DFT (PBEsol) predicts that a neutral Al vacancy in LaBiAl2O6 [I-42m] (40-atom cell) has a mean outward relaxation of the nearest neighbours around the defect of 0.096 Å and a largest atomic shift in the host crystal of 0.561 Å.
r2SCAN meta-GGA gives neutral v_Ta in rock salt TaC (32-atom cell) a mean outward relaxation of the nearest neighbours around the defect of 0.026 Å and a largest atomic shift in the host crystal of 0.074 Å.
r2SCAN meta-GGA gives neutral v_Bi in rhombohedral NaBiTi2O6 [#146] (40-atom cell) a mean outward relaxation of the nearest neighbours around the defect of 0.096 Å and a largest atomic shift in the host crystal of 0.404 Å.
DFT (PBEsol) predicts that a neutral Li-on-Nb antisite (site 1 of 2) in NaLiNb2O6 [R3] (40-atom cell) has a mean outward relaxation of the nearest neighbours around the defect of 0.101 Å and a largest atomic shift in the host crystal of 0.409 Å.
DFT (PBE) gives neutral v_Sn (site 2 of 2) in monoclinic PdAuSn8 [#5] (30-atom cell) a mean outward relaxation of the nearest neighbours around the defect of 0.023 Å and a largest atomic shift in the host crystal of 0.198 Å.
DFT (PBEsol) gives neutral v_Ge (site 2 of 5) in orthorhombic ordered Ge0.875Si0.125 [#38] (32-atom cell) a mean outward relaxation of the nearest neighbours around the defect of -0.385 Å and a largest atomic shift in the host crystal of 0.560 Å.
DFT (PBEsol) predicts that neutral Ge_P in rhombohedral GeP3 [#166] (32-atom cell) has a mean outward relaxation of the nearest neighbours around the defect of 0.061 Å and a largest atomic shift in the host crystal of 0.078 Å.
DFT (PBEsol) predicts that neutral v_W (next to 1 Ge and 9 Si) in orthorhombic W3GeSi5 [#42] (27-atom cell) has a mean outward relaxation of the nearest neighbours around the defect of -0.029 Å and a largest atomic shift in the host crystal of 0.105 Å.